Calculated properties

r²SCAN+rVV10 predicts that the P21/c monoclinic phase of HfO₂ with In dopants on 6.25% of cation sites and Nb co-dopants on 6.25% (0 GPa, Hf₂₈In₂Nb₂O₆₄ quasirandom supercell, single configuration) has a mean static relative permittivity at constant strain of 18.3, a lowest principal static dielectric constant at constant strain of 14.8, an intermediate principal value of the clamped static dielectric tensor of 19.2 and a maximum principal static dielectric constant, strain-clamped of 20.7. r²SCAN+rVV10 predicts that strontium-doped Hf₀.₅Zr₀.₅O₂ in the polar Pca2_1 phase, Sr on 6.25% of cation sites with compensating V_O on 3.12% of O sites ((001) film, εxx = εyy = -2%, single SQS cell (Hf₁₅Zr₁₅Sr₂O₆₂)) (remark: not checked against measurements) has a mean static relative permittivity at constant strain of 21.9, a film k value (static, out-of-plane, fixed strain) of 25.1, a mean high-frequency relative permittivity of 4.79, an εa at fixed strain (static, long axis) of 19.3, a static relative permittivity εr along the b axis at constant strain of 21.3 and a static dielectric tensor component ε33 at fixed strain, with 3 along the polar axis c of 25.1. r²SCAN+rVV10 with PBEsol's Born charges and ε∞ predicts that anatase-type TiO₂ doped with 1 Ti-site P and 1 O-site N per 8 formula units (lowest-energy arrangement identified, zero stress, space group P1, ideal anatase setting with a ≤ b, monodomain, clamped (constant-strain) response at 0 K) (remark: this method missed its lab check; the cell is polar, so this may be a frozen ferroelectric's response) has an avg. static dielectric constant κ of 40.2, an εa(0) of 45.2, a b-axis static dielectric constant of 53.8 and a static relative permittivity along the c axis of 21.7. DFT-PBEsol gives TiO₂ (structure type: anatase) ((001) epilayer, biaxial strain +0.5%, SG I41/amd, parent anatase axes, a ≤ b, single domain, T = 0 K, const. strain) (remark: the same calculation in r2SCAN+rVV10 missed its lab check) an avg. static dielectric constant κ of 57.9, a static relative permittivity along the film normal of 29.4, an εa(0) of 72.1, a b-axis static dielectric constant of 72.1 and a static relative permittivity along the c axis of 29.4.